Computed values

## thermal ALD of Ru on Ru(0001) from Ru(dmpd)2, then O2, then CH3OH, doses: 10 Pa for 2 s then 100 Pa for 10 s then 100 Pa for 10 s, with 5 s purges, dmpd: 2,4-dimethylpentadienyl
a mean-field microkinetic model on rev-vdW-DF2 (worse than guessing on published processes) results
remark: this model missed its lab check; the model has no sink for the precursor's carbon, so any that stays limits growth; no growth of Ru, with solid RuO2 favoured; that may be false, as this functional puts deposition too far uphill
net growth per cycle (GPC) of Ru at 100 °C: 0.00 atoms/nm²